{"formula": "MoH2(EtCp) adsorbed on Mo(110)", "xc": "rev-vdW-DF2", "shortest bond from adsorbate Mo to surface Mo [Å]": 2.49, "shortest bond from adsorbate H to surface Mo [Å]": 1.97, "longest C-C bond length within the adsorbate [Å]": 1.53, "longest Mo-C bond length within the adsorbate [Å]": 2.42, "Mo-H bond length within the adsorbate [Å]": 1.90}
{"formula": "Mo((CH3)3CN)2(N(CH3)2)N adsorbed on Mo/N-terminated β-Mo2N(001)", "xc": "rev-vdW-DF2", "remark": "the program warned about an electronic state", "shortest bond from adsorbate Mo to surface Mo [Å]": 2.73, "shortest bond from adsorbate N to surface Mo [Å]": 1.81, "C-C bond length within the adsorbate [Å]": 1.54, "longest Mo-N bond length within the adsorbate [Å]": 2.27, "C-N bond length within the adsorbate [Å]": 1.46}